Calculated properties

6-layer WSe₂ film with layer sequence AbA BcB AbA BcB CaC BcB (anion sites in capitals, lettered from the bottom), bottom-up stacking notation, uppercase anions
functional: rev-vdW-DF2
remark: not checked against measurements; sensitive to the choice of valence shells
interlayer binding energy (per interface): 22.50 meV/Å²

6-layer stack of BN in Ab Bc Ab Ca Bc Ca stacking, bottom-up stacking notation, uppercase anions
functional: rev-vdW-DF2
remark: not checked against measurements; this method probably binds layers somewhat too strongly
interlayer binding energy (per interface): 21.42 meV/Å²

a 5-layer stack of MoSe2 in AbA BcB AbA BcB AbA stacking, sites lettered from the bottom, anions in capitals
functional: rev-vdW-DF2
remark: not checked against measurements; sensitive to the choice of valence shells
interlayer binding energy (per interface): 22.60 meV/Å²

3-layer-thick H-MoTe₂ film stacked AbA-CaC-AbA, bottom-up stacking notation, uppercase anions
functional: optB86b-vdW
remark: not checked against measurements; sensitive to the choice of valence shells
interlayer binding energy (per interface): 24.80 meV/Å²

5L MoS₂ (AbA BcB AbA CaC AbA), bottom-up stacking notation, uppercase anions
functional: optB86b-vdW
remark: not checked against measurements; this method probably binds layers somewhat too strongly
interlayer binding energy (per interface): 25.23 meV/Å²